Calculated properties

Calculations on the nitrogen-titanium pair (N_O–Ti_Zr) in baddeleyite (ZrO₂) (charge 0, spin 1/2, on the O site with 3 Zr at a mean 2.09 Å, about C1 symmetry, nucleus: Zr with 6 O at 2.03 to 2.28 Å and 1 N at 2.24 Å, 2.24 Å from the atom with the most spin) with r²SCAN on HSE06 geometries (remark: hardly checked against measurements for such a metal; this charge is never the stable one; the isotropic part is numerically unsure by about 3 MHz; the isotropic part lacks core polarization; in a test radical the isotropic part was over 25% off the all-electron value) yield an isotropic hyperfine parameter a for zirconium-91 of 9.23 MHz.

Calculations on the fluorine-yttrium pair (F_O–Y_Hf) in ordered Hf₀.₅Zr₀.₅O₂ [No. 7] (polar orthorhombic phase, Hf and Zr in alternate (001) planes, charge -1, spin 1/2, on the O site with 1 Hf and 2 Zr at a mean 2.11 Å, about C1 symmetry, nucleus: Zr with 6 O at 2.11 to 2.39 Å and 1 F at 2.18 Å, with the most spin) with r²SCAN on HSE06 geometries (remark: hardly checked against measurements for such a metal; this charge is never the stable one; much of the isotropic part may be the PAW potential's error; the isotropic part is numerically unsure by about 3 MHz; the orbital term is left out, and may be large; the isotropic part lacks core polarization; in a test radical the isotropic part was over 25% off the all-electron value) yield an isotropic hyperfine parameter a for zirconium-91 of 64.2 MHz.